Calculated properties

Crystal, Space group, experiment, Method, Remark, Enthalpy of formation [eV/atom]
YInSe2, R3m, -, DFT (PBEsol), doubtful: it relaxed to a cell whose proportions differ from the given one's by over 8%, -1.27
monoclinic LiN3 (lithium azide), C2/m, "formation enthalpy 10.8 kJ/mol, or 0.028 eV/atom (298 K)", PET-OMat-S (machine-learned potential), -, -0.23
monoclinic SbGaSe2Te, Cm, -, rVV10, -, -0.24
tetragonal Pt2AgCu5 intermetallic, I4/mmm, -, DFT (PBEsol), -, -0.06
rhombohedral yttrium indium sulfide (YInS2), R-3m, -, DFT-LDA, doubtful: it includes the strain energy of another functional's geometry, -1.50
monoclinic Sr2ZnO2Cl2, C2/m, -, AM05, -, -2.47
monoclinic NbV2Zn3 intermetallic, C2/m, -, PET-OMAD-S (machine-learned potential), -, -0.02
Nb4GaSiN2, P-6m2, -, DFT (PBEsol), -, -0.83
tetragonal KAg2SbSe4, I-42m, -, DFT (PBEsol), -, -0.31
hexagonal calcium rhodium phosphide (CaRhP), P6_3/mmc, -, HSE06 hybrid DFT, -, -1.07
tetragonal Al2S2Te, I4_1md, -, HSE06 hybrid DFT, -, -1.00
triclinic Ge2AlGa3O8, P1, -, DFT (PBEsol), -, -1.85
cubic chromium iron cobalt silicide (CrFeCoSi), F-43m, -, DFT-LDA, -, -0.36
orthorhombic silver iron lead sulfide (Ag2FePbS4), Fmm2, -, TM, doubtful: it includes the strain energy of another functional's geometry, -0.14
monoclinic Cs4H4Se3S, Cm, -, r2SCAN meta-GGA, -, -0.87
rhombohedral SrHgAsI, R-3m, -, r²SCAN+D3(BJ), -, -1.14
rhombohedral lanthanum molybdenum oxide (La3MoO6), R-3, -, WC, not the ground state; doubtful: it includes the strain energy of another functional's geometry, -3.11
orthorhombic K2Li4PSb, Pmm2, -, r2SCAN meta-GGA, -, -0.67
orthorhombic yttrium rhodium boride (YRh2B2), Fddd, -, HSE06 hybrid DFT, doubtful: it includes the strain energy of another functional's geometry, -0.85
trigonal hafnium tin sulfide (HfSnS4), P-3m1, -, MS0, doubtful: it includes the strain energy of another functional's geometry, -1.04
Ba4S3Te, Pmmm, -, rev-vdW-DF2, -, -2.15
cubic copper nickel hydride (CuNiH3), Pm-3m, -, r²SCAN+rVV10, -, 0.17
trigonal barium tin tungsten oxide (BaSnWO6), P312, -, DFT (PBEsol), -, -2.29
tetragonal Zr2MoAu intermetallic, P4/mmm, -, TPSS, -, -0.35
Si3N, P6322, -, DFT (PBEsol), -, 0.59
K2PdS2, Cmc21, -, HSE06 hybrid DFT, doubtful: it includes the strain energy of another functional's geometry, -1.04
Ca2PdPtH8, C2/m, -, DFT (PBEsol), -, -0.46
rhombohedral calcium platinum selenide (Ca2PtSe), R-3m, -, DFT (PBEsol), doubtful: two programs disagree under PBEsol, -1.25
trigonal silver lithium rhodium hydride (Ag2LiRhH6), P-3m1, -, r2SCAN meta-GGA, -, -0.08
InGaSSe, P63mc, -, DFT-LDA, -, -0.55
orthorhombic magnesium lead sulfide (MgPb2S3), Immm, -, MACE-MPA-0 (machine-learned potential), -, -0.77
ScVO4, C2/m, -, DFT (PBEsol), -, -2.88